First-principles data

N2H4(ads) on Rh(111) precovered with cyclopentadienyl (Cp) groups at 1.9 per nm², 1.57 nm² surface supercell by rev-vdW-DF2 -> q_Bader(ads) 0.16 e, adsorption-induced work function change -0.13 eV, highest harmonic vibrational frequency of the adsorbate 3383 cm-1